Formula & Space group & Theory & Anisotropy constant K [MJ/m³] & Magnetocrystalline energy [meV per magnetic atom] \\
\hline
CaFe$_{2}$Ge$_{3}$ & Cmcm, no. 63 & r²SCAN + SOC & 0.017 & 0.0054 \\